DFT results

With r²SCAN, we obtain for the (010) surface of LaNi2Al5 (Immm) (14.0 Å film) an electron work function of 4.03 eV.
Calculations on Ca4FeMn2C5 (C2/m) with PET-OMat-S (machine-learned potential) yield a G_Hill of 32.45 GPa, a Hill Young's modulus E_H of 83.96 GPa, a Γ-point frequency of the computational cell's topmost phonon branch of 1544 cm⁻¹, a Hill-averaged Poisson ratio of 0.294, an isotropic aggregate V_P of 5.851 km/s and an aggregate shear-wave velocity V_S of 3.162 km/s.
With LDA, we obtain for a (110)-oriented surface of MgVO3 (No. 63) (4.7 Å thick film) a net spin moment of 0.20 μ_B/atom.
With optB88-vdW, we obtain for RuIr2Co (No. 8) a DOS within ~0.2 eV of E_F of 1.256 states/eV per atom, a ⟨v_F⟩ of 3.339 10⁵ m/s, a near-E_F spin polarization of 10.58 % and a largest atomic spin magnetic moment of 0.989 μB.
Calculations on a (110) thin film of Sr4Ca3 (t_film ≈ 10 Å, surface ∥ parent {110}_cubic, outermost Ca → Ba) with vdW-DF-cx yield a DOS within ~0.2 eV of E_F of 0.975 states/eV per atom.
Calculations on Hg6ZnCd5Se4Te8 (No. 42) with r²SCAN yield a volumetric mass density of 6.721 g/cm^3, an average nearest-neighbor distance of 2.732 angstrom, a unit-cell parameter a of 9.066 angstrom, a lattice parameter b of 9.083 angstrom, a c of 38.01 angstrom and a mean bond length at the Zn site for 4-fold coordination of 2.582 angstrom.
Calculations on Mg2RhAu (No. 123) with r2SCAN+D3(BJ)-ATM yield a V/N of 15.7 Å3/atom.
Calculations on Sr2AlTe4 (No. 11) with r²SCAN yield a DOS within ~0.4 eV of E_F of 0.074 states/eV per atom.
With r²SCAN, we obtain for a neutral missing Ga atom in InGa2AlSb4 (No. 115) (32-site supercell) an average nearest-neighbor outward relaxation at the defect site of -0.248 angstrom and a largest displacement magnitude among host-lattice atoms of 0.298 angstrom.
Calculations on IrRuPt8Ni2Si8 (Pm) with BLYP (remark: doubtful: it includes the strain energy of another functional's geometry) yield a ΔH_f of -0.38 eV atom⁻¹.
Calculations on a neutral La vacancy in La2Ni2Ga (Cmmm) (30-atom cell, from the pure elements) with rev-vdW-DF2 (remark: doubtful: it includes the strain energy of another functional's geometry) yield an E_form of 3.26 eV.
Calculations on LaRhNiSnSb (No. 67) with r²SCAN yield a DOS within ~0.4 eV of E_F of 0.559 states/eV per atom.
Calculations on a neutral Pt-on-Y antisite in YPtAu2 (No. 119) (36-atom cell, chemical potentials of the pure elements) with PBEsol yield an E_form of 3.34 eV.
With HISS, we obtain for Mg2Ag2In (P4/mbm) a computed E_g of 0.00 eV.
With r2SCAN+SOC, we obtain for a (10-10)-oriented surface of Ti6SnSb2 (No. 189) (12.4 Å thick film) a DOS within ~0.2 eV of E_F of 1.079 states/eV per atom.
Calculations on a neutral Zr-on-Nb antisite in Zr3NbAl2C2 (No. 156) (32-site supercell) with HSE06 yield a DOS within ~0.4 eV of E_F of 0.290 states/eV per atom.
Calculations on NiSnF6 (No. 148) with GW (G₀W₀@HSE06) yield a computed largest energy gap near the Fermi level of 7.226 eV and a computed electronic gap between occupied and empty levels of 7.226 eV.
Calculations on a (100)-oriented surface of MgSc2Pt2 (No. 127) (3.7 Å thick film) with TM yield an electron work function of 3.50 eV.
With r²SCAN, we obtain for Cr incorporated on the Pd sublattice in PdPbF6 (No. 166) (1 out of 4) a cell spin magnetic moment of 2 μB and a largest atomic spin magnetic moment of 1.777 μB.
Calculations on a (11-20) film of La2Rh (about 8 Å thick, with Y for the outermost La) with HSE06 yield an electron work function of 3.29 eV.
With PBEsol, we obtain for a neutral missing As atom (next to 2 Ca, 1 Hf and 3 Y) in CaY2HfAs4 (No. 10) (32-site supercell) a DOS within ~0.4 eV of E_F of 0.246 states/eV per atom.
Calculations on MnCoFe6Ni16 (No. 65) with r²SCAN yield a volumetric mass density of 8.739 g/cm^3, an average nearest-neighbor distance of 2.468 angstrom, a unit-cell parameter a of 7.024 angstrom, a lattice parameter b of 15.04 angstrom, a c of 4.993 angstrom and a mean bond length at the Mn site for 12-fold coordination of 2.520 angstrom.
With HSE06, we obtain for a neutral Ge vacancy (site 2 of 7) in Ge7SiC4 (P3m1) (36-atom cell, from the pure elements) (remark: doubtful: it includes the strain energy of another functional's geometry) an E_form of -1.65 eV.
With AM05, we obtain for LaZnSi (P-6m2) a DOS within ~0.2 eV of E_F of 0.845 states/eV per atom and a ⟨v_F⟩ of 2.983 10⁵ m/s.
Calculations on Ru10CuRh5Pt4 (No. 6) (near pair) with r²SCAN yield a DOS within ~0.4 eV of E_F of 1.110 states/eV per atom and a pair interaction energy (negative = attractive) of 0.063 eV.
With r2SCAN+rVV10, we obtain for VReMoO8 (P3m1) a volumetric mass density of 4.753 g/cm^3, an average nearest-neighbor distance of 1.763 angstrom, a unit-cell parameter a of 5.663 angstrom, a c of 5.800 angstrom, a mean bond length at the Mo site for 4-fold coordination of 1.769 angstrom and a mean bond length at the Re site for 4-fold coordination of 1.744 angstrom.
Calculations on P substituting for N in CaCo2Si2N (I4/mmm) (1 in 5) with r²SCAN yield a DOS within ~0.4 eV of E_F of 0.401 states/eV per atom.
With HSE06, we obtain for Hf incorporated on the In sublattice in CuAu-ordered CuInS2 (No. 115) (1 out of 8) a computed largest energy gap near the Fermi level of 1.274 eV and a computed electronic gap between occupied and empty levels of 0.000 eV. Measurements on undoped CuInS2 (chalcopyrite, I-42d) find a band gap of 1.53 eV (300 K).
Calculations on CaMg2Cu2 (No. 12) with PBEsol yield a lowest ω_opt(Γ) (< 0 if imaginary) of 119.6 cm⁻¹.
With PBEsol, we obtain for the (11-20) surface of Sr2NiCuP2 (P-6m2) (5.9 Å film) an electron work function of 3.34 eV.
With PBEsol+SOC, we obtain for UAu2 (No. 191) (remark: not the ground state) a computed E_g of 0.00 eV.
With r²SCAN, we obtain for a neutral Pt-on-Y antisite in SrYPt2P2 (P-3m1) (24-atom cell) a DOS within ~0.4 eV of E_F of 0.363 states/eV per atom.